DFT results

We ran DFT (r2SCAN) on Li₂KBO₃ in Pnma, #62 and found that its decrease in cell volume on removing the least strongly bound Li atom is -3.7 Å3 and its change in total magnetization of the cell upon extraction of one lithium atom is 1 μB. We ran DFT (r2SCAN) on the (101) surface of SrPd2Al in Pnma and found that its E_vac − EF is 2.4 eV. When Au₄Mg₂Sr in I4/mmm, #139 is calculated with DFT (r2SCAN), the net spin moment is 0.0 μB/atom. We ran r2SCANh on Mg₂Sn₂TeO₂₄S₅ in P1, #1 and found that its ΔEf is -1.6 eV per atom. When a (111) slab of NiSc in Pm-3m, #221 (spin-paired calculation) is calculated with DFT (PBEsol), the E_surf is 1.7 J/m^2. When Rb2PdSe2 in Immm is calculated with DFT (r2SCAN), the Raman efficiency of the most intense line above 50 cm⁻¹ is 567.9 10⁻⁹ per cm and steradian, the Raman efficiency summed over all non-longitudinal modes above 50 cm⁻¹ is 1429.5 10⁻⁹ per cm and steradian, the area of the dominant Raman line normalised to that of the whole spectrum is 40 % and the ω_max(Γ) without LO-TO splitting is 229 cm⁻¹. We ran r2SCAN+rVV10 on a (001) slab of Hg₄Cs₃ in C2/m, #12 (remark: perhaps lowered by a distortion) and found that its E_surf is 0.2 J/m^2. When a (211) slab of Si₃As₄ in P-43m, #215 is calculated with DFT (r2SCAN) (remark: may be polar), the E_surf is 0.8 J/m^2. We ran DFT (r2SCAN) on a (01-15) slab of Y₄N₃ in R-3m, #166 and found that its E_vac − EF is 2.7 eV. We ran an estimate of Ce³⁺'s light (r2SCAN+U ΔSCF and a learned potential's force constants, scaled to measurement) on SrN₃Cl in P2₁/m, #11 and found that its estimated Ce³⁺ 5d–4f photoluminescence (PL) energy is 3.70 eV. When the (041) surface of YCu4Si2 in Cmmm is calculated with DFT (r2SCAN) (remark: on (041), next to Cu), the ΔE‡_diss(H₂*, r²SCAN) is 0.51 eV, the Ea(H₂(g) dissociative adsorption, r2SCAN) is 0.32 eV and the transition-state (TS) energy for H₂ splitting at the r2SCAN level is 0.32 eV. When InSr₃P₃ in Pnma, #62 is calculated with DFT (r2SCAN), the net spin moment is 0.0 μB/atom. We ran DFT (r2SCAN) on GaY₃O₆ in Cmc2₁, #36 and found that its rigidity modulus is 68 GPa and its Young's modulus (Y) is 178 GPa. We ran DFT (r2SCAN) on a (110) slab of Bi₃SmO₆ in Ia-3, #206 and found that its E_surf is 0.4 J/m^2. When In₃BiSe₂ in I4/mmm, #139 is calculated with r2SCAN+rVV10, the rigidity modulus is 24 GPa and the Young's modulus (Y) is 63 GPa. When Ag₃Gd in Pmmn, #59 is calculated with DFT (r2SCAN), the ΔEf is -0.2 eV per atom.